{"compound": "Cs₃KAg₄O₄", "space_group": "P1", "method": "HLE16", "orientationally averaged electronic relative permittivity εr,∞": 2.643, "directionally averaged long-wavelength refractive index": 1.626}
{"compound": "CaZnVO4", "space_group": "Imma", "method": "PET-OMat-S (machine-learned potential)", "volume per atom [A^3/atom]": 12.8}
{"compound": "VGaF₆", "space_group": "R3̄", "system": "+0.75% biaxial strain parallel to (0001)", "method": "r²SCAN", "minimum optical phonon frequency ω_min at the Γ point (imaginary modes negative) [cm^-1]": 131.4}
{"compound": "Ca₆Sn₂NF", "space_group": "Fm3̄m", "method": "HSE06", "volume per atom [A^3/atom]": 23.6}
{"compound": "GaAl₃P₃Sb", "space_group": "Cm", "method": "GFN1-xTB (tight binding)", "volume per atom [A^3/atom]": 22.4}
{"compound": "LiAg2Al3O6", "space_group": "C2/m", "method": "DSH", "calculated Eg^dir [eV]": 4.398}
{"compound": "Th₄N₄Br₃Cl", "space_group": "I4mm", "method": "PBEsol", "orientationally averaged electronic relative permittivity εr,∞": 6.482, "directionally averaged long-wavelength refractive index": 2.546, "birefringence (ne − no)": -0.165}
{"compound": "CuGeP₂", "space_group": "I4̄2d", "method": "MACE-MPA-0 (machine-learned potential)", "E_f [eV/atom]": -0.07}